Simulation summary

Q: What does r²SCAN+rVV10 give for triclinic C11H11N3S2 (P-1)?
A: The 2p orbital population per C atom (occupied states) is 2.7, the C 2p-band center vs. VBM (occupied states) is -5.36 eV, the 1s orbital population per H atom (occupied states) is 0.7, the H 1s-band center vs. VBM (occupied states) is -5.88 eV, the 2p orbital population per N atom (occupied states) is 3.3 and the N 2p-band center vs. VBM (occupied states) is -5.07 eV.

Task: estimate the r²SCAN result for orthorhombic BaCu (Pnma).
Answer: 5p orbital population per Ba atom (occupied states) 6.0, band center ε_5p − EF of occupied Ba states -14.34 eV, 3d orbital population per Cu atom (occupied states) 9.9 and band center ε_3d − EF of occupied Cu states -2.87 eV

Q: What does r²SCAN+U give for monoclinic NiIrO4 (P2/c)?
A: The 3d orbital population per Ni atom (occupied states) is 8.1, the Ni 3d-band center vs. VBM (occupied states) is -3.29 eV, the 5d orbital population per Ir atom (occupied states) is 6.2, the Ir 5d-band center vs. VBM (occupied states) is -4.95 eV, the 2p orbital population per O atom (occupied states) is 4.9 and the O 2p-band center vs. VBM (occupied states) is -4.07 eV.

Q: What does r²SCAN+rVV10 give for orthorhombic CuInZrTe3 (Cmcm)?
A: The 3d orbital population per Cu atom (occupied states) is 9.8, the band center ε_3d − EF of occupied Cu states is -3.03 eV, the 5s orbital population per In atom (occupied states) is 1.8, the band center ε_5s − EF of occupied In states is -4.01 eV, the 5p orbital population per In atom (occupied states) is 1.2 and the 4d orbital population per Zr atom (occupied states) is 2.9.

Task: estimate the r²SCAN result for orthorhombic MgRh2O4 (Pnma).
Answer: 4d orbital population per Rh atom (occupied states) 7.3, Rh 4d-band center vs. VBM (occupied states) -2.41 eV, 2p orbital population per O atom (occupied states) 5.0 and O 2p-band center vs. VBM (occupied states) -4.69 eV

Task: estimate the r²SCAN+U result for orthorhombic NiGaBO4 (Cmcm).
Answer: 2p orbital population per B atom (occupied states) 1.0, B 2p-band center vs. VBM (occupied states) -5.70 eV, 2p orbital population per O atom (occupied states) 5.0 and O 2p-band center vs. VBM (occupied states) -3.64 eV

Task: estimate the r²SCAN+rVV10 result for triclinic C17H12BrNO (P-1).
Answer: 2p orbital population per C atom (occupied states) 2.8, C 2p-band center vs. VBM (occupied states) -4.90 eV, 1s orbital population per H atom (occupied states) 0.7, H 1s-band center vs. VBM (occupied states) -6.05 eV, 2p orbital population per O atom (occupied states) 4.7 and O 2p-band center vs. VBM (occupied states) -3.29 eV

Task: estimate the r²SCAN result for orthorhombic Pd2Pt5Si3 (Cmc21).
Answer: 4d orbital population per Pd atom (occupied states) 9.3, band center ε_4d − EF of occupied Pd states -2.99 eV, 5d orbital population per Pt atom (occupied states) 9.0, band center ε_5d − EF of occupied Pt states -3.99 eV, 3p orbital population per Si atom (occupied states) 2.8 and band center ε_3p − EF of occupied Si states -5.21 eV

Q: What does r²SCAN give for PtSnTe (Pca21)?
A: The 5s orbital population per Te atom (occupied states) is 1.8, the Te 5s-band center vs. VBM (occupied states) is -11.68 eV, the 5p orbital population per Te atom (occupied states) is 4.2 and the Te 5p-band center vs. VBM (occupied states) is -3.38 eV.

Q: What does r²SCAN+rVV10 give for K4YU3S8 (R-3m)?
A: The 3p orbital population per S atom (occupied states) is 4.8 and the band center ε_3p − EF of occupied S states is -3.96 eV.

Task: estimate the r²SCAN result for orthorhombic Ti3Pt3Zn2 (Immm).
Answer: 3d orbital population per Ti atom (occupied states) 3.0, band center ε_3d − EF of occupied Ti states -2.09 eV, 5d orbital population per Pt atom (occupied states) 9.0, band center ε_5d − EF of occupied Pt states -4.04 eV, 3d orbital population per Zn atom (occupied states) 9.9 and band center ε_3d − EF of occupied Zn states -7.61 eV

Q: What does r²SCAN give for tetragonal La2CuGa (P4/mmm)?
A: The 5d orbital population per La atom (occupied states) is 2.3, the band center ε_5d − EF of occupied La states is -1.81 eV, the 4f orbital population per La atom (occupied states) is 0.2, the band center ε_4f − EF of occupied La states is -1.23 eV, the 3d orbital population per Cu atom (occupied states) is 9.7 and the band center ε_3d − EF of occupied Cu states is -2.96 eV.

Q: What does r²SCAN+U give for monoclinic ZnFeGe2O6 (C2/c)?
A: The 3d orbital population per Zn atom (occupied states) is 9.9, the Zn 3d-band center vs. VBM (occupied states) is -6.01 eV, the 3d orbital population per Fe atom (occupied states) is 6.2, the Fe 3d-band center vs. VBM (occupied states) is -3.37 eV, the 4s orbital population per Ge atom (occupied states) is 0.5 and the Ge 4s-band center vs. VBM (occupied states) is -9.53 eV.

Q: What does r²SCAN give for monoclinic Cm3AsS5Cl2 (Cc)?
A: The per-atom curium 6d orbital population (occupied states) is 1.8, the per-atom curium 5f orbital population (occupied states) is 7.1, the center of gravity of occupied Cm 5f states relative to the valence band edge Ev is -2.37 eV, the 4s orbital population per As atom (occupied states) is 1.7, the As 4s-band center vs. VBM (occupied states) is -10.33 eV and the 4p orbital population per As atom (occupied states) is 2.7.

Task: estimate the r²SCAN result for orthorhombic V12Al3Sn (Pmmm).
Answer: 5p orbital population per Sn atom (occupied states) 3.2 and band center ε_5p − EF of occupied Sn states -3.43 eV

Task: estimate the r²SCAN result for NaPaGeO5 (C2/c).
Answer: 4p orbital population per Ge atom (occupied states) 0.9, Ge 4p-band center vs. VBM (occupied states) -3.63 eV, 2p orbital population per O atom (occupied states) 4.8 and O 2p-band center vs. VBM (occupied states) -1.90 eV

Q: What does r²SCAN+rVV10 give for Ca3PI3 (P21/m)?
A: The 3p orbital population per P atom (occupied states) is 5.0, the P 3p-band center vs. VBM (occupied states) is -0.60 eV, the 5p orbital population per I atom (occupied states) is 5.7 and the I 5p-band center vs. VBM (occupied states) is -2.70 eV.

Task: estimate the r²SCAN+rVV10 result for K3TlPo2 (Ibam).
Answer: 6p orbital population per Po atom (occupied states) 5.0 and Po 6p-band center vs. VBM (occupied states) -1.34 eV

Task: estimate the r²SCAN result for NH4CsBr2 (I41/amd).
Answer: 5p orbital population per Cs atom (occupied states) 6.0, Cs 5p-band center vs. VBM (occupied states) -6.26 eV, 2p orbital population per N atom (occupied states) 4.2, N 2p-band center vs. VBM (occupied states) -8.01 eV, 1s orbital population per H atom (occupied states) 0.4 and H 1s-band center vs. VBM (occupied states) -8.00 eV

Q: What does r²SCAN give for monoclinic Sr4In5Ge2 (P2/m)?
A: The 5s orbital population per In atom (occupied states) is 1.3, the band center ε_5s − EF of occupied In states is -5.40 eV, the 5p orbital population per In atom (occupied states) is 2.5, the band center ε_5p − EF of occupied In states is -2.03 eV, the 4s orbital population per Ge atom (occupied states) is 1.4 and the band center ε_4s − EF of occupied Ge states is -8.63 eV.

Q: What does r²SCAN give for KLiYF5 (P21/c)?
A: The 3p orbital population per K atom (occupied states) is 6.0, the K 3p-band center vs. VBM (occupied states) is -9.02 eV, the 4d orbital population per Y atom (occupied states) is 1.0, the Y 4d-band center vs. VBM (occupied states) is -1.86 eV, the 2p orbital population per F atom (occupied states) is 5.7 and the F 2p-band center vs. VBM (occupied states) is -1.03 eV.

Q: What does r²SCAN give for orthorhombic EuThF6 (Cmme)?
A: The 5d orbital population per Eu atom (occupied states) is 0.6, the Eu 5d-band center vs. VBM (occupied states) is -8.19 eV, the 4f orbital population per Eu atom (occupied states) is 7.0, the Eu 4f-band center vs. VBM (occupied states) is -0.05 eV, the 6d orbital population per Th atom (occupied states) is 1.1 and the Th 6d-band center vs. VBM (occupied states) is -8.74 eV.

Q: What does r²SCAN give for cubic Ti3Ta3N (Fd-3m)?
A: The 3d orbital population per Ti atom (occupied states) is 2.7, the band center ε_3d − EF of occupied Ti states is -1.58 eV, the 5d orbital population per Ta atom (occupied states) is 4.2, the band center ε_5d − EF of occupied Ta states is -1.82 eV, the 2p orbital population per N atom (occupied states) is 4.2 and the band center ε_2p − EF of occupied N states is -4.32 eV.

Q: What does r²SCAN+rVV10 give for monoclinic InBrF2 (C2/m)?
A: The 2p orbital population per F atom (occupied states) is 5.6 and the F 2p-band center vs. VBM (occupied states) is -3.14 eV.